Calculated properties

Q: What does HSE06-D3(BJ)//r2SCAN+rVV10 give for the reaction H* + H* → H2(g) (recombinative desorption) at the two atoms of one dimer (Si-H and Si-H) on H-covered Si(001)-2×1, strained by +1.5% in its plane (2.44 nm² cell) (remark: r2SCAN+rVV10 missed its lab check on barriers)?
A: The E_act is 2.64 eV and the reverse activation barrier measured from the adsorbed final state is 0.53 eV.

Task: estimate the r2SCAN with HSE06 band edges result for Cr at the Sr position in cubic SrTiO₃ in Pm3̄m (remark: less sure for a partly filled d or f shell; the host's gap is unsure; this method missed its lab check).
Answer: (+3/+4) level relative to the valence band maximum 0.49 eV, (+3/+4) level's depth below the conduction band minimum 2.84 eV, (+1/+3) level relative to the valence band maximum 1.26 eV, (+1/+3) level's depth below the conduction band minimum 2.07 eV, (0/+1) level relative to the valence band maximum 3.12 eV and (0/+1) level's depth below the conduction band minimum 0.21 eV

Task: estimate the HSE06-D3(BJ)//r2SCAN+rVV10 result for the etch step (*Ge)2(*SiH)GeH + HF(g) + H2O(g) → (*Ge)2(*SiH)GeF + H2(g) + H2O(g) (HF replacing H, with H2O as the proton's relay) on Si₀.₅Ge₀.₅(100)-2×1 capped with one H per dimer atom (cell area 1.22 nm²) (remark: not checked against measurements; one random arrangement of the alloy).
Answer: total adsorption energy of both molecules before reaction, negative if bound -0.68 eV, overall reaction energy, separated reactants to separated products -0.21 eV, ΔE from separated reactants to adsorbed products, prior to desorption -0.68 eV and energy change on desorption of both gaseous products 0.47 eV

Task: estimate the transition-state theory on rev-vdW-DF2//r2SCAN+rVV10 result for the reaction [C2H3O2]* + Ru(dmbd)(CO)3 → [C2H3O2]Ru(dmbd)(CO)2* + CO (Ru(dmbd)(CO)3 = tricarbonyl(2,3-dimethylbutadiene)ruthenium) at a full inhibitor layer of acetic acid (bound by AcOH + OH* → C2H3O2* + H2O; 3.4 per nm²) on non-crystalline SiO₂ with 4.1 surface OH groups per square nanometer (supercell area 1.45 nm², p_gas = 10 Pa) (remark: not checked against measurements; one patch of a glass that a learned potential made; the slab has a lower form; with estimated vibrations).
Answer: EA (Arrhenius) for volatile product desorption at 250 °C 0.15 eV and log10 k_des (k_des in s⁻¹) for the gaseous product at 250 °C 11.2

Q: What does DFT (r2SCAN) give for Mo at the Ga position in GaN?
A: The shortest Mo–N separation, defect charge +3 is 1.87 Å, the magnitude of the Mo displacement from its lattice site for defect charge +3 is 0.03 Å, the shortest Mo–N separation, defect charge +2 is 1.93 Å, the magnitude of the Mo displacement from its lattice site for defect charge +2 is 0.06 Å, the shortest Mo–N separation, defect charge +1 is 1.98 Å and the magnitude of the Mo displacement from its lattice site for defect charge +1 is 0.08 Å.

Task: estimate the DD-PBE0 result for O-site vacancy in 2:1 Ga:Zn amorphous oxide (cation atomic ratio) (simulation cell of 168 atoms, sample ID 5, Fermi level at the conduction band bottom, energies vs. ½O₂) (remark: a learned potential made the glass; not checked against measurements).
Answer: min. E_f over sites (charge state +2) 4.57 eV

Task: estimate the B2GP-PLYP-D3(BJ)//ωB97X-D3(BJ) result for dissociative electron ionisation of an isolated YI₃ molecule giving neutral YI₂, I⁺ and 2 outgoing electrons (remark: not checked against measurements; includes a large, rough spin-orbit shift).
Answer: thermodynamic threshold energy at 0 K 14.11 eV

Q: What does transition-state theory on r2SCAN+rVV10 give for the reaction Hf(NEtMe)4 → C12H31HfN4* + H* (by C-H scission; Hf(NEtMe)4 = tetrakis(ethylmethylamido)hafnium) at a full inhibitor layer of pyridine (bound by pyridine → C5H4N* + ½ H2; 4.7 per nm²) on clean Cu(111) (supercell area 1.48 nm², p_gas = 10 Pa) (remark: not checked against measurements; a higher saddle may lie on the way; the inhibitors move aside, over an unknown barrier; with estimated vibrations)?
A: The Arrhenius activation energy of the reaction from the adsorbed state at 250 °C is 2.50 eV, the log10 of the pre-exponential factor for the reaction from the adsorbed state in s⁻¹ at 250 °C is 12.4, the common logarithm of the forward reaction rate coefficient (per second, from the adsorbed state) at 250 °C is -11.7, the log10 of the back-reaction rate constant in s⁻¹ at 250 °C is 9.4 and the log10 of the fraction of impinging molecules that react at 250 °C is -26.2.

Task: estimate the DD-RSH-CAM result for Pb at the Zn position in inverse spinel Zn₂SnO₄ in P4₁22 (substitutional on Wyckoff letter c (multiplicity 4), oxygen coordination number 4, mean neighbour distance 1.99 Å) (remark: spin-orbit coupling matters here, and is left out; the host's gap may be too wide).
Answer: (+1/+2) level relative to the valence band maximum 2.67 eV, (+1/+2) level's depth below the conduction band minimum 2.11 eV, (0/+1) level relative to the valence band maximum 2.95 eV and (0/+1) level's depth below the conduction band minimum 1.83 eV

Task: estimate the HSE06 on r2SCAN geometries result for a Zn atom (neighbours O at 1.93, 1.95 and 1.95 Å; H at 1.71 Å; nearest metal In at 2.92 Å; 1.71 Å from the defect) at an O vacancy holding one H (charge +1; as H on metal; the missing O was bonded to 1 In and 2 Zn; nearest metals In at 1.8 Å, Zn at 2.1 Å, Zn at 2.7 Å, In at 3.6 Å and In at 3.6 Å) in amorphous In-Zn oxide (In:Zn = 5:1) (remark: such values missed their lab check; a learned potential made the glass).
Answer: QCC C_Q for Zn-67 -20.3 MHz and quadrupolar asymmetry parameter ηQ 0.72

Task: estimate the r2SCAN+rVV10 result for the reaction P=O + NH3 → P(NH2)-OH of one molecule with one P=O bond in amorphous Si₂₈B₆P₄O₇₅ (BPSG, 3 B : 2 P : 14 Si) (at one 1.45 Å bond picked for a low transition state, with the attacked P bonded to O at 1.45, O at 1.56, O at 1.57 and O at 1.58 Å, and the double bond's O to P at 1.45 Å, the 1st of 2 such, before the molecule comes) (remark: the glass is a bond-switching model).
Answer: Bader atomic charge Q of the attacked phosphorus centre 3.77 e and atoms-in-molecules (AIM) charge of the double bond's oxygen -1.46 e

Q: What does DFT (r2SCAN) give for an O atom (bonded to 3 Ga and 1 Zn; 2.67 Å from the defect) at interstitial H (charge +1; as a hydroxyl; nearest metals Ga at 2.5 Å, In at 2.6 Å, Zn at 2.7 Å, Ga at 2.9 Å and Ga at 3.3 Å) in amorphous oxide with a metal composition of In:Ga:Zn = 1:3:2 (remark: such values missed their lab check; a learned potential made the glass)?
A: The ¹⁷O quadrupolar coupling constant C_Q is -2.36 MHz and the quadrupolar asymmetry parameter ηQ is 0.63.

Q: What does B2GP-PLYP-D3(BJ)//ωB97X-D3(BJ) give for gaseous MoO2I⁻ (triplet, anion of: iododioxomolybdenum) (remark: the singlet is spin-contaminated, so the true gap may differ much)?
A: The ΔE_elec(singlet − triplet) is 0.16 eV.

Q: What does ωB97X-D3(BJ) give for gaseous ZrCl4(thf) (name: tetrachloro(tetrahydrofuran)zirconium)?
A: The maximum bond angle θ(Cl-Zr-O) is 178 degrees.

Task: estimate the r2SCAN + a Boltzmann size-effect model result for MAX-phase V₂GaC (monocrystalline with (0001) top facet, current flow along [112̄0], zero surface specularity) (remark: not checked against measurements; its bulk resistivity comes from a calculation that missed its lab check).
Answer: resistivity of a 5 nm wide square wire at 295 K 33.7 μΩ-cm, resistivity of a 10 nm wide square wire at 295 K 25.3 μΩ-cm and resistivity of a 20 nm wide square wire at 295 K 21.1 μΩ-cm

Task: estimate the transition-state theory on ωB97M(2)//PBE0-D3(BJ) result for the gas-phase reaction Co(EtCp)2 + H2O → Co(EtCp)(OH) + EtCpH (remark: not checked against measurements; the saddle lies below the separated products; far from the other functionals; a ground state's spin is unsure; the products need a change of spin; the barrier from the reactants' complex may be much higher).
Answer: log10 of the pseudo-first-order rate constant in s⁻¹ at 100 Pa of co-reactant and 200 °C -15.4, log10 of the pseudo-first-order rate constant in s⁻¹ at 100 Pa of co-reactant and 300 °C -12.2 and log10 of the pseudo-first-order rate constant in s⁻¹ at 100 Pa of co-reactant and 400 °C -10.1

Task: estimate the DFT (r2SCAN) result for an O atom (bonded to 1 Ga and 3 Zn; 3.09 Å from the defect) at an O vacancy (charge +2; the missing O was bonded to 1 In, 1 Ga and 2 Zn; nearest metals Ga at 2.0 Å, Zn at 2.1 Å, Zn at 2.6 Å, In at 2.7 Å and Zn at 3.2 Å) in amorphous oxide with a metal composition of In:Ga:Zn = 1:1:4 (remark: not checked against measurements; a learned potential made the glass; includes a lasting rearrangement of the glass; without the cell's charged background, about 0.2 eV higher per unit of positive charge; with the core hole its sign may differ).
Answer: initial-state O 1s binding energy relative to the average for oxygen in the defect-free film 0.68 eV and initial-state O 1s core-level binding energy shift relative to the same atom in the defect-free structure 0.04 eV

Task: estimate the r2SCAN with HSE06 band edges result for Zr at the W position in WO₃ in P2₁/c (best-case growth conditions for incorporation, μ_Zr = -9.04 eV and μ_W = -5.96 eV with the elemental standard states as zero) (remark: not checked against measurements).
Answer: E_form at the VBM (q = +2) 1.67 eV, E_form at the VBM (q = +1) 2.43 eV, E_form at the VBM (q = -1) 4.97 eV, E_form at the VBM (q = -2) 5.96 eV and defect formation energy at mid-gap 2.85 eV

Q: What does transition-state theory on r2SCAN+rVV10 give for Mo(CO)6 adsorbed on a full inhibitor layer of trichloro(propyl)silane (bound by Si(nPr)Cl3 → SiC3H7* + 3 Cl*; 1.3 per nm²), less one molecule per cell, on bare W(110) (1.48 nm² cell) (remark: not checked against measurements; the adsorbed molecule has taken so much charge that it has all but reacted; with estimated vibrations)?
A: The Ea(molecular desorption, 250 °C) in the Arrhenius rate law is 5.54 eV, the log10 of the frequency factor for molecular desorption in s⁻¹ at 250 °C is 19.5, the decadic logarithm of the molecular desorption rate constant in s⁻¹ at 150 °C is -46.5, the decadic logarithm of the molecular desorption rate constant in s⁻¹ at 250 °C is -33.9 and the decadic logarithm of the molecular desorption rate constant in s⁻¹ at 350 °C is -25.3.

Q: What does DFT-PBEsol give for YPdTl in P-62m (r2SCAN structure)?
A: The Fermi velocity averaged over the Fermi surface is 4.16 ×10⁵ m/s.

Task: estimate the rev-vdW-DF2 result for an isolated N adatom on the clean, Ti-terminated TiN(111) surface (remark: the same calculation in r2SCAN+rVV10 missed its lab check on barriers; the program warned about an electronic state).
Answer: minimum activation energy for surface diffusion by hopping 0.821 eV

Q: What does rev-vdW-DF2//r2SCAN+rVV10 give for the reaction O-H* + HfCl4 → O-HfCl3* + HCl at a full inhibitor layer of 2,2,6,6-tetramethyl-3,5-heptanedione (enol) (bound by Hthd + OH* → C11H19O2* + H2O; 1.7 per nm²), less one molecule per cell, on non-crystalline HfO₂ with 6.7 surface OH groups per square nanometer (supercell area of 1.19 nm²) (remark: not checked against measurements; one patch of a glass that a learned potential made)?
A: The overall reaction energy, separated reactants to separated products is -1.14 eV.

Q: What does harmonic transition-state theory on r2SCAN+rVV10//rev-vdW-DF2 give for the reaction Cu(CH3C(O)CHC(CH2)O)* → Cu* + CH3C(O)CHC(CH2)O* on Al-terminated θ-CuAl2(001) (remark: the same calculation in rev-vdW-DF2 missed its lab check on barriers; the surface itself rearranges)?
A: The log₁₀(k_−1/s⁻¹), reverse step, per site with θ = 1 for each reacting adsorbate, T = 300 °C is 2.7.

Q: What does ωB97M-V//ωB97X-D3(BJ) give for the pre-reaction complex of the gas-phase ligand exchange Al(CH₃)₂Cl + SiH₃N(CH₃)₂ → Al(N(CH₃)₂)(CH₃)Cl + SiH₃CH₃ (singlet spin state) (remark: not checked against measurements)?
A: The H_rel (298 K, separated reactants as zero) is -112.6 kJ mol⁻¹.

Task: estimate the PBEsol ΔSCF on HSE06 geometries result for an O atom (bonded to 1 Ga at 1.86 Å, 2 Zn at 1.95 to 2.30 Å and 1 In at 2.22 Å; 6.7 Å into the amorphous InGaZnO4 from the interface) in a stack of a-Al₂O₃/a-InGaZnO₄ stack (remark: atoms' shifts narrowly missed their lab check; one small model of the interface).
Answer: ΔEB(O 1s) referenced to the average line position inside the a-InGaZnO₄ layer 0.93 eV, O 1s binding energy shift without final-state screening, measured from the average line inside the amorphous InGaZnO₄ 0.92 eV and final-state contribution to the O 1s core-level shift relative to the mean line inside the amorphous InGaZnO₄ 0.01 eV

Task: estimate the DFT (r2SCAN) result for CaCu₄In in F4̄3m (remark: not checked against measurements).
Answer: Fermi surface area (both spin channels included) 25.9 Å⁻², Fermi velocity averaged over the Fermi surface 6.29 ×10⁵ m/s and electronic density of states at the Fermi energy, N(EF) 0.468 states/(eV atom)

Q: What does r2SCAN+rVV10 give for the reaction O-H* + TiCl4 → O-TiCl3* + HCl (first ligand exchange) on hydroxylated wurtzite ZnO(10-10), with 3.0 terminal OH, 3.0 bridging OH and 3.0 H2O per nm² (surface supercell of 1.34 nm²) (remark: other bonds change too)?
A: The ΔE_ZPE of the intrinsic activation barrier (adsorbed state → TS) is -0.13 eV, the zero-point energy correction to the transition-state energy relative to the separated reactants is -0.13 eV, the ΔZPE_ads before reaction is 0.00 eV and the zero-point vibrational energy (ZPVE) correction to the reaction energy between separated reactants and separated products is -0.14 eV.

Q: What does binary-encounter-Bethe (BEB) theory on Hartree-Fock orbitals with an ωB97M-V threshold give for gaseous SiF3(NCO) (name: trifluoro(isocyanato)silane) (remark: not checked against measurements)?
A: The total electron ionization cross section at 200 eV is 7.59 Å², the total electron ionization cross section at 500 eV is 4.98 Å² and the total electron ionization cross section at 1000 eV is 3.16 Å².

Q: What does optB88-vdW//rev-vdW-DF2 give for the dissociation of adsorbed CH₃C(CH₂)NH₂ into adsorbed CH₃C(CH)NH₂ and H on the Al/Ni-terminated NiAl(110) surface (remark: not checked against measurements)?
A: The ΔE of reaction with adsorbates at infinite separation is 0.18 eV.

Q: What does HSE06 on r2SCAN geometries give for an O atom (neighbours Ga at 1.89 Å (which has 4 O), Ga at 1.91 Å (4 O), In at 2.17 Å (5 O); 3.03 Å from the defect) at an O vacancy (charge +1; the missing O was bonded to 3 In; nearest metals In at 1.8 Å, In at 2.1 Å, In at 2.3 Å, In at 3.1 Å and Ga at 3.3 Å) in amorphous oxide with a metal composition of In:Ga:Zn = 2:1:1 (remark: not checked against measurements; a learned potential made the glass; it may ionize in a larger cell; this form is never the stable one in HSE06)?
A: The ¹⁷O isotropic hyperfine coupling constant is -102 MHz, the smallest-magnitude ¹⁷O A-tensor principal component is -92.0 MHz, the intermediate-magnitude principal value of the ¹⁷O hyperfine tensor is -93.0 MHz and the largest-magnitude ¹⁷O A-tensor principal component is -122 MHz.

Task: estimate the r2SCAN+rVV10 result for single Cd atom on freestanding 1H-WS₂ monolayer with one S vacancy in the top S layer (relaxed adsorption geometry, approach from above) (remark: this method missed its lab check).
Answer: Δz from the sheet mid-plane (positive upward) 2.52 Å

Task: estimate the rev-vdW-DF2 result for CO* → C* + O* on the Si-terminated (101̄2) surface of NbSi₂.
Answer: breaking C-O bond distance at the TS 1.76 Å, magnitude of the imaginary vibrational wavenumber at the saddle point, slab kept rigid 442 cm⁻¹, Bader charge on the adsorbate in the transition state (net) -2.36 e and ΔE_ZPE‡ for the forward reaction -0.06 eV